Zr-Mg compound Zr₃Mg [Pmmm, orthorhombic] by r2SCAN-L → volume 22.7 Å³ per atom
Cd2Zn2Se3Te [R3m] by HSE06 → volume 27.5 Å³ per atom
barium strontium ruthenium oxide Ba₂SrRuO₆ [I4/m, tetragonal], -0.5% biaxial strain in the (001) plane by r²SCAN (remark: not the ground state) → density of states within about 0.2 eV of the Fermi level 0.447 states/eV per atom, spin polarisation near the Fermi level 99.99 %, largest spin moment on one atom 1.195 μB, energy relative to the unstrained cell 0.317 meV/atom, mean in-plane stress, positive in tension -0.952 GPa
cesium lithium copper bromide CsLiCu₂Br₄ [I222, orthorhombic] by HSE06 → theoretical band gap 3.75 eV
cobalt platinum oxide CoPt₃O₆ [Cmmm, orthorhombic], at 8 GPa by r2SCANh (remark: not the ground state) → net moment 0.30 μB per atom
Ag3RhCu6 [Pm] by LDA (remark: doubtful: it includes the strain energy of another functional's geometry) → energy of mixing from Rh2Cu3 and Ag2Cu3 in the R-3m structure 43.61 meV/atom
Ga4AlN2As3 [R3m] by PBEsol (remark: without LO-TO splitting) → top optical phonon 677 cm⁻¹
Ca-Pt-Au-In compound CaPtAuIn [R3m, rhombohedral] by PBEsol → energy of formation -0.61 eV per atom
Sc2SnC [R-3m] by MS-PBEl → energy of formation -0.74 eV per atom
Pd-Fe-Ag compound Pd₃FeAg₂ [P4/mmm, tetragonal] by GAM → volume 16.5 Å³ per atom
CdHg₃S₃Se [R3m, rhombohedral] by r²SCAN → energy of formation -0.38 eV per atom
Pt-Cu-Zn compound PtCu₂Zn₃ [P4/mmm, tetragonal] by PBEsol → density of states within about 0.2 eV of the Fermi level 0.251 states/eV per atom, shear modulus (Hill average) 48.89 GPa, Young's modulus (Hill average) 132.5 GPa, elastic constant C11 213.3 GPa, elastic constant C12 114.6 GPa, elastic constant C13 145.2 GPa
Y₄AsP₂Se [P2/m, monoclinic], +1.5% biaxial strain in the (001) plane by r2SCAN+SOC → volume 24.0 Å³ per atom
NiAs-type barium oxide [P6₃/mmc, hexagonal], +2.4% uniaxial strain along [1-100] by HSE06 → volume 20.6 Å³ per atom
LiScSTe [Cc, monoclinic] by r²SCAN → mean electron mass 1.19 electron masses
ZrV₂S₃Se₃ [P3m1, trigonal] by rVV10 → lowest optical phonon at the zone centre (negative if imaginary) -90.54 cm⁻¹